DFT results

| Formula | Theory | Critical temperature Tc (Coulomb pseudopotential μ* = 0.10) [K] | Critical temperature Tc (Coulomb pseudopotential μ* = 0.16) [K] |
|---|---|---|---|
| spinel CuZr2S4 | r2SCAN meta-GGA | 2.1 | 0.58 |